Calculated properties

hydroxylated monoclinic HfO2(-111), with 2.3 terminal OH and 2.3 bridging OH per nm², band of the O-H stretch of hydrogen-bonded OH bonded to two Hf (the 2nd highest in wavenumber of 3 such; one mode per cell) at the reacting site after the step O-H* + TaCl5 → O-TaCl4* + HCl, 1.3 nm² cell; r2SCAN+rVV10 (remark: such values missed their lab check in r2SCAN+rVV10; the product may have lower forms); harmonic vibrational frequency: 3326 cm-1; harmonic band position after H → D exchange: 2423 cm-1
rocksalt MgO, vacancy-assisted diffusion of substitutional N on O sites, path: the lowest for long-range travel, charge -1; GGA-PBEsol (remark: a rival form or path lies close; not checked against measurements); ΔP_min, lowest principal value of the transition-state elastic dipole tensor less the orientational average of the ground-state one (P > 0 for expansion): 3.4 eV; second-largest eigenvalue of the migration dipole tensor P_sad − ⟨P_gs⟩, ground state averaged over its orientations, positive sign for dilation: 3.5 eV; largest principal value of the saddle-point elastic dipole tensor relative to the orientationally averaged ground-state dipole tensor (positive for lattice expansion): 21.3 eV
N-vacancy defect near the interface between Al2O3 and Al0.25Ga0.75N(0001), Al2O3 on Ga-face Al0.25Ga0.75N(0001), interface 1, 1.5 Å deep in the Al0.25Ga0.75N, 1 Al + 3 Ga neighbours; HISS (remark: one site in one model; a metastable level in HSE06; the defect moves or rebonds away from this site; a lower state of another sort isn't counted; not converged with the cell's size; the same calculation in HSE06 missed its lab check); Fermi level position above the Al0.25Ga0.75N VBM where the stable charge state changes between +3 and +2: 2.12 eV
β-Si3N4(0001) covered with NH2 (6.0 nm⁻²) and NH (6.0 nm⁻²), band of the scissor of NH2 bonded to Si (4 modes per cell) at the reacting site after the step N-H* + HfI4 → N-HfI3* + HI, 1.5 nm² supercell; GGA-PBEsol (remark: not checked against measurements; the product may have lower forms); infrared intensity per cell for polarization perpendicular to the surface: 57 km/mol
Mo at the Σ3 (112)[1-10] symmetric tilt grain boundary in fcc Ir, one solute atom per 0.72 nm²; r²SCAN (remark: not checked against measurements); solute energy at the most stable free-surface site on either side of the fracture, relative to substitutional solution in bulk Ir (negative = segregates): -0.16 eV
free-standing (11-20) film of hexagonal La2O3, space group P-3m1, 8 cation layers thick, Miller indices referred to a 3.9 × 3.9 × 6.1 Å cell, 2 H2O adsorbed per 41 Å² surface cell on each side; r2SCAN+rVV10 (remark: not checked against measurements); surface stress f along the 6.08 Å cell axis (f > 0 for tension): 0.05 N/m; surface stress ⊥ 6.08 Å cell edge (+ tensile, − compressive): 1.84 N/m; surface shear stress magnitude along the 6.08 Å cell vector: 0.02 N/m
reaction Ta((CH3)3CN)(N(CH3)2)2(NH2)* → Ta((CH3)3CN)(HN(CH3)2)(N(CH3)2)(NH)* on N-terminated ε-TaN(10-11); r2SCAN+rVV10//rev-vdW-DF2 (remark: this method puts whole depositions too far uphill); reaction energy with each species adsorbed separately: 0.08 eV
the reaction Mo(PF3)6* → Mo(PF3)5* + PF3* on Mo(110) precovered with 3.4 I per nm², 1.75 nm² cell; optB88-vdW//rev-vdW-DF2 (remark: the same calculation in rev-vdW-DF2 missed its lab check on clean surfaces' barriers; a ligand is bound by another atom than usual; the barrier may be too high, as the path starts above the reactants' lowest state; only an estimate, as no saddle converged); activation energy from the adsorbed reactant: 1.83 eV
tetragonal Ru2Al3 intermetallic [I4/mmm, no. 139], vacancy-mediated Be diffusion, substitutional on the Al site, paired with an Al vacancy, chemical potentials limited by the elemental phases or spontaneous vacancy formation, competing compounds neglected; r²SCAN (remark: this method missed its lab check; diffusion in real samples may be far faster); Q with thermal equilibrium vacancies (Ru-rich limit): 2.95 eV; Q with thermal equilibrium vacancies (Al-rich limit): 4.23 eV
O-vacancy defect near the HfO2(100) (orthorhombic)/SiO2 (amorphous) interface, interface 1, depth 3.0 Å into a-SiO2, 2 silicon neighbors; HSE (remark: one site in one model; a metastable level; this method missed its lab check); ε(+2/+1) − E_VBM (orthorhombic HfO2): 2.74 eV; E_C − ε(+2/+1) for orthorhombic HfO2: 3.29 eV; (+2/+1) charge transition level above the a-SiO2 VBM: 3.25 eV; energy from the +2/+1 transition level up to the amorphous SiO2 CBM: 4.22 eV; ε(+1/0) − E_VBM (orthorhombic HfO2): 1.84 eV; E_C − ε(+1/0) for orthorhombic HfO2: 4.20 eV
cubic Au [Fm-3m, no. 225], freestanding 1.19-nm-thick (111)-oriented thin film, 5 atomic planes, ordered array of 6.8 H adatoms per nm² on the upper surface, at 300 K, current flow in the [1-21] direction; r²SCAN (remark: not checked against measurements; the adsorbed layer is unstable against desorbing as molecules); width-normalised Sharvin conductance G_Sh/W: 10.1 G₀/nm; ballistic conductance per unit cross-sectional area: 0.660 ×10¹⁵ S/m²; ballistic conductance per unit area relative to bulk: 0.762; CRTA conductivity divided by the bulk value at identical τ: 0.578; ballistic conductance relative to the clean film along the same crystal direction: 0.765
4H-SiC, Si–N defect pair (Si(C)–N(C)), 4H polytype, charge +1, on the C site with 4 Si at 1.89 Å and the C site with 4 Si at 1.88 to 1.90 Å, atom: N with 4 Si at 1.88 to 1.92 Å, part of the defect; HSE06 ΔSCF on r2SCAN geometries (remark: such values missed their lab check); N 1s core-level binding energy shift relative to substitutional N on the C site in charge state +1: -0.05 eV
Os2Al3 [I4/mmm], free-standing 1.32 nm thick (110) film, 6 atomic layers, 300 K, current along [1-1-1]; PBEsol on rescaled r2SCAN geometries (remark: not checked against measurements); width-normalised Sharvin conductance G_Sh/W: 7.61 G₀/nm; ballistic conductance per unit cross-sectional area: 0.448 ×10¹⁵ S/m²; ballistic conductance per unit area relative to bulk: 1.44; CRTA conductivity divided by the bulk value at identical τ: 1.06
Al0.25Ga0.75N/GaN(0001) with the Al0.25Ga0.75N coherently strained to the substrate, Ga atom (bonded to 1 H at 1.83 Å and 4 N at 1.97 to 2.03 Å; bonded to the added H; 3.5 Å into the GaN from the interface at the Ga face (0001) of GaN) at interstitial H (charge -1; 2.9 Å into the GaN from the interface at the Ga face (0001) of GaN) in a stack; HSE (remark: one small model of the interface; the alloy is an ordered stand-in); ground-state intrinsic atomic orbital (IAO) charge on the gallium atom: 0.83 e
O_i near the amorphous SiO2/amorphous InGaZnO4 interface, model 2, in amorphous InGaZnO4, 4.0 Å from interface 2, coordinated by 2 In and 1 Zn in charge state +1 and by 2 In and 1 Zn in charge state -2; HSE (remark: one site in one model; the defect moves or rebonds away from this site; not converged with the cell's size; its depth differs with its charge; this method missed its lab check); defect effective U parameter centered on charge state 0: 1.08 eV; defect effective U parameter centered on charge state -1: -0.79 eV
hexagonal BN, Si–Al defect pair (Si(B)–Al(B)), at the measured lattice, charge 0, spin 1/2, about C1 symmetry, nucleus: N with 2 B at 1.42 to 1.44 Å and 1 Si at 1.70 Å, 1.7 Å from the atom with the most spin; r2SCAN on HSE06 geometries (remark: in a test radical the isotropic part was over 25% off the all-electron value); ¹⁴N isotropic hyperfine coupling constant: 22.4 MHz; ¹⁴N anisotropic hyperfine constant b (A∥ = a + 2b): 2.80 MHz